When Au on Ge's site in rutile GeO2 (P42/mnm) (charge -1, spin 1, about D2h symmetry, nucleus: O with 2 Ge at 1.82 to 1.84 Å and 1 Au at 2.08 Å, 2.08 Å from the atom with the most spin, mean of 4 alike) is calculated with DFT-HSE06, the ¹⁷O A-tensor eigenvalue of smallest magnitude is -36.3 MHz, the intermediate-magnitude principal value of the ¹⁷O hyperfine tensor is -36.6 MHz, the oxygen-17 hyperfine interaction tensor eigenvalue farthest from zero is -76.9 MHz and the core contribution to the ¹⁷O Fermi contact term is 10.4 MHz. We ran DFT-HSE06 on a pair made of C on the O site and Ga on the Zr site (C_{O}–Ga_{Zr}) in monoclinic ZrO2 (charge 0, spin 1/2, on the O site with 3 Zr at a mean 2.09 Å, about C1 symmetry, nucleus: O with 1 C at 1.43 Å and 3 Zr at 2.17 to 2.30 Å, 1.43 Å from the atom with the most spin) (remark: this charge is never the stable one) and found that its ¹⁷O A-tensor eigenvalue of smallest magnitude is 3.79 MHz, its intermediate-magnitude principal value of the ¹⁷O hyperfine tensor is 6.54 MHz, its oxygen-17 hyperfine interaction tensor eigenvalue farthest from zero is -39.8 MHz and its core contribution to the ¹⁷O Fermi contact term is 11.2 MHz. We ran DFT-HSE06 on a pair made of C on the O site and Nb on the Hf site (C_{O}–Nb_{Hf}) in monoclinic HfO2 (charge -2, spin 1/2, on the O site with 4 Hf at a mean 2.20 Å, about C1 symmetry, nucleus: O with 3 Hf at 2.12 to 2.14 Å and 1 Nb at 2.36 Å, 2.36 Å from the atom with the most spin) and found that its ¹⁷O A-tensor eigenvalue of smallest magnitude is -4.04 MHz, its intermediate-magnitude principal value of the ¹⁷O hyperfine tensor is -5.32 MHz, its oxygen-17 hyperfine interaction tensor eigenvalue farthest from zero is -11.0 MHz and its core contribution to the ¹⁷O Fermi contact term is 0.75 MHz. When a pair made of W on the Hf site and interstitial O (W_{Hf}–O_{i}) in ordered Hf0.5Zr0.5O2 (Pc) (polar orthorhombic phase, Hf and Zr in alternate (001) planes, charge -1, spin 1/2, about C1 symmetry, nucleus: O with 1 W at 1.97 Å, 1 Hf at 2.07 Å and 1 Zr at 2.28 Å, 1.97 Å from the atom with the most spin) is calculated with DFT-HSE06, the ¹⁷O A-tensor eigenvalue of smallest magnitude is 7.63 MHz, the intermediate-magnitude principal value of the ¹⁷O hyperfine tensor is -8.84 MHz, the oxygen-17 hyperfine interaction tensor eigenvalue farthest from zero is 8.97 MHz and the core contribution to the ¹⁷O Fermi contact term is 2.10 MHz. We ran DFT-HSE06 on a pair made of N on the O site and N on the O site (N_{O}–N_{O}) in A-La2O3 (charge -1, spin 1/2, on the O site with 6 La at a mean 2.73 Å and the O site with 4 La at a mean 2.39 Å, about Cs symmetry, nucleus: O with 4 La at 2.37 to 2.45 Å, 3.07 Å from the atom with the most spin) (remark: this charge is never the stable one) and found that its ¹⁷O A-tensor eigenvalue of smallest magnitude is -0.17 MHz, its intermediate-magnitude principal value of the ¹⁷O hyperfine tensor is -0.19 MHz, its oxygen-17 hyperfine interaction tensor eigenvalue farthest from zero is -9.31 MHz and its core contribution to the ¹⁷O Fermi contact term is 2.31 MHz. We ran DFT-HSE06 on a pair made of Ca on the Al site and interstitial H (Ca_{Al}–H_{i}) in alpha-Al2O3 (charge -1, spin 1/2, about C1 symmetry, nucleus: O with 4 Al at 1.86 to 2.01 Å and 1 H at 2.01 Å, 2.01 Å from the atom with the most spin) (remark: this charge is never the stable one) and found that its ¹⁷O A-tensor eigenvalue of smallest magnitude is -32.8 MHz, its intermediate-magnitude principal value of the ¹⁷O hyperfine tensor is -32.9 MHz, its oxygen-17 hyperfine interaction tensor eigenvalue farthest from zero is -62.8 MHz and its core contribution to the ¹⁷O Fermi contact term is 7.39 MHz. We ran DFT-HSE06 on Ni on the Ti site (Ni_{Ti}) in rutile (TiO2) (charge +2, spin 1, about Cs symmetry, nucleus: O with 1 Ni at 1.87 Å and 2 Ti at 1.92 to 2.09 Å, 2.62 Å from the atom with the most spin) (remark: a lower, rearranged state exists; the ground state is unsure) and found that its ¹⁷O A-tensor eigenvalue of smallest magnitude is -1.17 MHz, its intermediate-magnitude principal value of the ¹⁷O hyperfine tensor is -5.61 MHz, its oxygen-17 hyperfine interaction tensor eigenvalue farthest from zero is -10.5 MHz and its core contribution to the ¹⁷O Fermi contact term is 3.25 MHz. We ran DFT-HSE06 on a pair made of C on the O site and Fe on the Ga site (C_{O}–Fe_{Ga}) in β-Ga2O3 (charge +1, spin 2, on the Ga site with 6 O at a mean 2.00 Å and the O site with 3 Ga at a mean 1.87 Å, about Cs symmetry, nucleus: O with 2 Ga at 1.84 to 1.95 Å and 1 Fe at 1.93 Å, 1.93 Å from the atom with the most spin, mean of 2 alike) (remark: may be spin-contaminated) and found that its ¹⁷O A-tensor eigenvalue of smallest magnitude is -12.1 MHz, its intermediate-magnitude principal value of the ¹⁷O hyperfine tensor is -16.6 MHz, its oxygen-17 hyperfine interaction tensor eigenvalue farthest from zero is -20.5 MHz and its core contribution to the ¹⁷O Fermi contact term is 4.11 MHz. When Ru on the Sn site (Ru_{Sn}) in rutile SnO2 (charge 0, spin 1, about D2h symmetry, nucleus: O with 3 Sn at 2.06 to 2.07 Å, 4.25 Å from the atom with the most spin, mean of 8 alike) is calculated with DFT-HSE06, the ¹⁷O A-tensor eigenvalue of smallest magnitude is -0.35 MHz, the intermediate-magnitude principal value of the ¹⁷O hyperfine tensor is -0.41 MHz, the oxygen-17 hyperfine interaction tensor eigenvalue farthest from zero is -1.32 MHz and the core contribution to the ¹⁷O Fermi contact term is 0.15 MHz. When interstitial Ir (Ir_{i}) in α-quartz SiO2 (charge +2, spin 1/2, about C1 symmetry, nucleus: O with 2 Si at 1.61 to 1.62 Å, 3.5 Å from the atom with the most spin) is calculated with DFT-HSE06, the ¹⁷O A-tensor eigenvalue of smallest magnitude is -0.56 MHz, the intermediate-magnitude principal value of the ¹⁷O hyperfine tensor is -0.57 MHz, the oxygen-17 hyperfine interaction tensor eigenvalue farthest from zero is -3.51 MHz and the core contribution to the ¹⁷O Fermi contact term is 0.57 MHz. We ran DFT-HSE06 on a pair made of F on the O site and Ti on the Hf site (F_{O}–Ti_{Hf}) in HfSiO4 (I41/amd) (charge -1, spin 1, about Cs symmetry, nucleus: O with 1 Si at 1.61 Å, 1 Hf at 2.13 Å and 1 Ti at 2.26 Å, 2.26 Å from the atom with the most spin) and found that its ¹⁷O A-tensor eigenvalue of smallest magnitude is 3.59 MHz, its intermediate-magnitude principal value of the ¹⁷O hyperfine tensor is 3.61 MHz, its oxygen-17 hyperfine interaction tensor eigenvalue farthest from zero is 4.09 MHz and its core contribution to the ¹⁷O Fermi contact term is -0.12 MHz. We ran DFT-HSE06 on a pair made of Li on the Mg site and Li on the Mg site (Li_{Mg}–Li_{Mg}) in magnesium oxide MgO (charge 0, spin 1, about D2h symmetry, nucleus: O with 4 Mg at 2.09 to 2.12 Å and 2 Li at 2.38 to 2.39 Å, with the most spin, mean of 2 alike) (remark: HSE06, which gave the structure, may spread the hole too far) and found that its ¹⁷O A-tensor eigenvalue of smallest magnitude is 37.3 MHz, its intermediate-magnitude principal value of the ¹⁷O hyperfine tensor is 37.4 MHz, its oxygen-17 hyperfine interaction tensor eigenvalue farthest from zero is -129 MHz and its core contribution to the ¹⁷O Fermi contact term is 46.4 MHz.